Computed values

Task: estimate the r²SCAN+rVV10//rev-vdW-DF2 result for MoO2* → MoO* + O* on Mo(321) precovered with 16.2 Si/nm² (periodic surface cell of 1.11 square nanometres) (remark: the same calculation in rev-vdW-DF2 missed its lab check on clean surfaces' barriers; the barrier may be far too high, as the path may not begin at the reactant's lowest pose; the saddle has no imaginary mode on a rigid slab).
Answer: reverse activation barrier from the separately adsorbed products 1.64 eV and energy of the transition state less that on the clean surface, both relative to the gas 2.27 eV